Computed values

[HSE06@PBE] cubic diamond (carbon), (110) surface, slab thickness 5.0 Å, H-passivated: VBM depth below vacuum = 4.1 eV
[DFT (PBE)] rhombohedral LAO (R-3c, no. 167): formation enthalpy = -3.3 eV atom⁻¹; vs lab value: formation enthalpy -1801.6 kJ/mol (perovskite, 298 K)
[r²SCAN+D3(BJ)] brucite H2MgO2 (P-3m1, no. 164), sheet, 3 ML: harmonic average of the effective mass of holes over crystal directions = 1.044 m_0
[DFT (PBE)] Li3YBi2 (P-3m1), neutral Li vacancy (14-fold site), 36-atom cell (remark: doubtful): density of states within about 0.4 eV of the Fermi energy = 0.107 states/eV per atom
[PW91] Mg2Sn, (111) film, about 12 Å thick: VBM depth below vacuum = 3.4 eV
[r2SCAN meta-GGA] As4GaIn5P2 (P1, no. 1), In-site Zn (site 1 of 5), 1 in every 10 substituted: calculated largest eigenvalue gap in the neighborhood of the Fermi level = 0.367 eV, calculated E_gap (HOMO-LUMO) = 0.000 eV
[rev-vdW-DF2] GeNi2SiSr2 (Pmm2, no. 25) (remark: doubtful: it includes the strain energy of another functional's geometry): formation enthalpy = -0.5 eV atom⁻¹
[HSEsol] In2TeS (Pmn21), (100) surface, 8.5 Å film: calculated E_g^dir = 1.819 eV
[PET-OMat-S (machine-learned potential)] CrMn2Se3 (Immm): formation enthalpy = -0.3 eV atom⁻¹
[DFT (PBE)] InN2Sc, (010) film, ~8 Å thick ({110} of the parent cubic lattice), outermost Sc replaced by Ga: density of states within about 0.2 eV of the Fermi energy = 0.231 states/eV per atom
[MACE-MPA-0+D3(BJ) (machine-learned potential)] CsCl-type RbI (Pm-3m), Se substituting for I, 1 in 16: substitutional energy = 2.2 eV
[DFT (PBEsol)] orthorhombic platinum silicide (Pnma, no. 62), (001) surface, 14.8 Å thick: mean nearest-neighbor separation = 2.409 Å, slab thickness between the outermost nuclei = 13.79 Å, minimum interatomic distance = 2.364 Å
[DFT (PBEsol)] As2Ga2In2PSb (Pmm2, no. 25): bulk elastic modulus = 59 GPa
[DFT-LDA] MoN2V (P-3m1, no. 164), (10-10) surface, 7.2 Å thick: density of states within about 0.2 eV of the Fermi energy = 0.653 states/eV per atom
[DFT (PBE)] GeSnTe4, sheet: electron work function = 4.9 eV
[WC] CSi7 (P3m1, no. 156): density of states within about 0.2 eV of the Fermi energy = 0.100 states/eV per atom
[PBE+D3] Cd3S2Se2Zn (R3m, no. 160), (11-20) surface, 6.2 Å thick: calculated E_g^dir = 2.000 eV
[HSE06@PBE] wurtzite aluminum phosphide (P6_3mc, no. 186), (11-20) surface, 9.6 Å thick: calculated E_g^dir = 2.674 eV; vs lab value: bulk AlP (zincblende, F-43m): smallest direct gap 3.62 eV (300 K, excitonic gap, photoluminescence)
[DFT-LDA] RbAsF6 (rubidium hexafluoroarsenate) (R-3, no. 148), (11-20) surface, 3.8 Å thick: EA = 3.5 eV
[DFT (PBE)] In3MgPt2 (R3m, no. 160): a-axis lattice constant = 4.559 Å, unit-cell edge length c = 22.16 Å
[DFT (PBEsol)] BeTiCTe (R3m), (11-20) surface, 8.4 Å film (remark: doubtful: the cells may differ in a second way, such as a distortion that only some of them made, so their differences needn't come from the stated change): density of states within about 0.2 eV of the Fermi energy = 0.583 states/eV per atom
[DFT (PBE)] BiLuSbSc (R3m, no. 160): density of states within about 0.4 eV of the Fermi energy = 0.188 states/eV per atom
[r2SCAN meta-GGA] HfTaSi (Ima2), (010) surface, 9.5 Å film (remark: doubtful: it includes the strain energy of another functional's geometry): E_surf = 3.2 J/m²
[PBE+D3(BJ)] Sb2Te3 (antimony(III) telluride) (R-3m, no. 166), sheet, 3 ML: EA = 4.3 eV
[PBE0@PBE] HfZrO4 (Pmmn), (010) surface, 5.3 Å film: EA = 1.1 eV
[PBE+D3(BJ)] MgO (magnesium oxide), (110) surface, 16.4 Å thick (remark: doubtful: it includes the strain energy of another functional's geometry): E_surf = 2.8 J/m²; vs lab value: MgO (Fm-3m): surface energy 1.2 J/m² (single crystal, solid-vapour)
[DFT (PBE)] GeN4Si2 (P2_1/m, no. 11), neutral vacancy on the N sublattice (site 2 of 4), supercell of 28 atoms: calculated largest eigenvalue gap in the neighborhood of the Fermi level = 1.326 eV, calculated E_gap (HOMO-LUMO) = 0.000 eV
[PW91] Ge3As4 (P-43m), neutral As vacancy, 28-atom cell: calculated E_gap (HOMO-LUMO) = 0.000 eV
[DFT (PBE)] MnAlGe (manganese aluminum germanide), (001) film, about 12 Å thick, with gallium in place of the outermost aluminum: density of states within about 0.2 eV of the Fermi energy = 0.441 states/eV per atom, spin polarisation in the vicinity of the Fermi level = 12.26 %, largest on-site spin moment = 2.340 μ_B
[PBE0@PBE] zinc-blende ZnS, (110) surface, 15.1 Å thick: calculated VBM–CBM gap = 4.3 eV; vs lab value: bulk ZnS (sphalerite, F-43m): band gap 3.54 eV (298 K)
[r²SCAN+D3(BJ)] MoSSe (Cm, no. 8), sheet, thickness 1 layer: EA = 4.1 eV
[DFT (PBE)] Al3B2InN6 (P1, no. 1) (remark: doubtful: the cells may differ in a second way, such as a distortion that only some of them made, so their differences needn't come from the stated change): harmonic average of the effective mass of holes over crystal directions = 1.678 m_0